Ta2V3Si (P6_3/mmc, hexagonal), (10-10)-oriented surface by r²SCAN → surface energy 2.6 J/m²
MgGa2GeN4 (I-42m, tetragonal), (103)-oriented surface by r²SCAN → surface energy 2.3 J/m²
K4MnCl6 (R-3c), (11-20) surface by r²SCAN → surface energy 0.2 J/m²
inverse trirutile Cr2TeO6, (100)-oriented surface by r²SCAN → surface energy 1.6 J/m²
quartz-type BPO4 (P3121), (11-22) surface by r²SCAN (remark: perhaps lowered by a distortion) → surface energy 1.1 J/m²
Ba3In4O9 (R32), (01-12) surface by r2SCAN+rVV10 → surface energy 1.0 J/m²
BrF5 (Cmc21), (110) surface by r2SCAN+rVV10 (remark: perhaps lowered by a distortion) → surface energy 0.1 J/m²
Ba2Cu2O3 (C2/m, monoclinic), (110)-oriented surface by r²SCAN → surface energy 0.5 J/m²
NbMo4 (R-3m, rhombohedral), (10-17)-oriented surface by r²SCAN → surface energy 3.2 J/m²
MgHg2Cd2Te5 (I-4m2, tetragonal), (001)-oriented surface by r2SCAN+rVV10 → surface energy 0.2 J/m²
Ca8Ni (Fm-3m, cubic), (111)-oriented surface, no spin by r²SCAN → surface energy 0.5 J/m²
sulvanite-type copper vanadium telluride, (100)-oriented surface by r2SCAN+rVV10 → surface energy 0.6 J/m²
CsW2O6 (Fd-3m, cubic), (110)-oriented surface by r²SCAN → surface energy 0.7 J/m²
OsSbTe (P2_1/c, monoclinic), (010)-oriented surface by r2SCAN+rVV10 → surface energy 1.4 J/m²
PbSb2O6-type SrSb2O6 (P-31m), (2-1-12) surface by r²SCAN → surface energy 1.1 J/m²
LaMg2Ni9 (R-3m, rhombohedral), (11-20)-oriented surface by r²SCAN → surface energy 1.8 J/m²
Sn3Te2Se (Pnma), (310) surface by r2SCAN+rVV10 → surface energy 0.4 J/m²
TbPd2Cu3 (P6/mmm, hexagonal), (21-30)-oriented surface by r²SCAN → surface energy 1.6 J/m²
Mg3HfIr4 (P4/mmm, tetragonal), (112)-oriented surface by r²SCAN → surface energy 2.1 J/m²
Ca3MgSe4 (P4/mmm), (110) surface by r²SCAN → surface energy 0.4 J/m²
strontium orthoarsenate (R-3m, rhombohedral), (0001)-oriented surface by r²SCAN → surface energy 0.7 J/m²
Pt7Cu (Fm-3m, cubic), (110)-oriented surface by r²SCAN → surface energy 2.0 J/m²
Ba3IrN3 (P6_3/m, hexagonal), (10-11)-oriented surface by r2SCAN+rVV10 → surface energy 0.8 J/m²
Sc3CuGa2 (P-3m1, trigonal), (10-10)-oriented surface by r²SCAN → surface energy 1.4 J/m²
CdAsP (I2_12_12_1, orthorhombic), (011)-oriented surface by r²SCAN → surface energy 0.7 J/m²
Al5As3S3 (Cm, monoclinic), (110)-oriented surface by r²SCAN → surface energy 0.8 J/m²
Mg5ZnO6 (C2/m), (10-1) surface by r2SCAN+U → surface energy 1.0 J/m²
FeNiAl5 (Cmcm, orthorhombic), (010)-oriented surface, no spin by r²SCAN → surface energy 1.7 J/m²
Zr6MnBi2 (P-62m, hexagonal), (21-30)-oriented surface by r2SCAN+rVV10 → surface energy 1.6 J/m²
La3AgO (Cmcm, orthorhombic), (130)-oriented surface by r2SCAN+rVV10 → surface energy 0.9 J/m²
Li3Zn3ScTi5O16 (P2_1, monoclinic), (010)-oriented surface by r²SCAN (remark: may be polar) → surface energy 1.2 J/m²
Sc2MgO (R-3m, rhombohedral), (10-14)-oriented surface by r²SCAN → surface energy 1.0 J/m²